Boltzmann equation in PET-OMat, on a structure that the potential relaxed and DFT didn't run on Mg3Ni4O8 [P23], temperature: 300 finished: Tr(κL)/3 at 300 K (BTE, ML interatomic potential) = 11.15 W/(m K), lattice thermal conductivity along the most conductive direction at 300 K from the Boltzmann transport equation with a machine-learned potential = 11.15 W/(m K), lattice contribution to the thermal conductivity at 300 K, minimized over direction (Boltzmann equation, ML interatomic potential) = 11.15 W/(m K), lattice thermal conductivity anisotropy ratio κ_max/κ_min at 300 K (BTE, machine-learned potential) = 1.00, isotopically pure mean κL at 300 K (MLIP, BTE) = 11.24 W/(m K), average phonon linewidth as a percentage of frequency at 300 K from a BTE calculation with a machine learning potential (MLP) = 1.39 %
r2SCAN run on KBa3AgHgSb2 [Pmm2], (101) surface finished: γ_surf = 0.4 J/m^2
PBEsol run on Sc3Zn2Al6Ge [Pmmm], (010) surface plane finished: γ_surf = 1.4 J/m^2
r2SCAN run on NaScS2 [R-3m] finished: formation energy from the elements = -2.0 eV per atom
r2SCAN+U run on Cu2NiTiO4 [C2/m] finished: shear modulus μ = 48 GPa, modulus of elasticity in tension = 131 GPa
r2SCAN run on TiBeSi [Imma] finished: volume = 12 Å³/atom
G0W0@r2SCAN run on Mg4V2O9 [P-3c1] finished: calculated minimum direct band gap (G0W0+SOC) = 3.95 eV, calculated direct QP gap minus fundamental QP gap (G_0W_0, SOC included) = 0.04 eV
r2SCAN's bands fitted to HSE06's (with spin-orbit coupling) run on NaBiTe2 [Fd-3m], temperature: 600, bands: hse06, carriers: holes, doping: 19 finished: HSE06+SOC band gap of the bands used = 0.94 eV
r2SCAN+rVV10 run on KI [Fm-3m] finished: orientation-averaged dn/dp = 31.30 10⁻³ per GPa, maximum stress-optic constant C = 8.40 per TPa, max. AOFM for longitudinal acoustic waves = 18.36 10⁻¹⁵ s³/kg, maximum n⁷p²/(ρv) for Brillouin scattering = 185.2 10⁻⁹ m² s/kg
HSE06 with spin-orbit coupling where it matters, at 300 K run on ScTeI [Pmmn] finished: conduction-band DOS effective mass from HSE06 = 1.96 m_e
HSE06 run on IrC3O3Cl [Pma2] finished: calculated electronic band gap = 1.4 eV
phonons alone in PBEsol, at 300 K run on Pd2AuCd [P4/mmm] finished: electronic mean free path ℓ at T = 300 K = 48.1 nm
HSE06 run on Cu3TaTe4 [P-43m] finished: calculated minimum direct band gap = 2.32 eV, mass per unit volume = 6.69 g/cc, formation energy with respect to competing phases = -100 meV per atom
r2SCAN+D3 run on (NO)(BF4) [P212121], (011) surface plane finished: γ_surf = 0.2 J/m^2
r2SCAN run on Ag3Sn2Ge3P6 [I-43m] finished: mass per unit volume = 5.47 g/cc, formation energy with respect to competing phases = -12 meV per atom, cohesive energy = 3.43 eV per atom
r2SCAN run on MnCoGe [Pnma], (201) surface plane finished: γ_surf = 1.6 J/m^2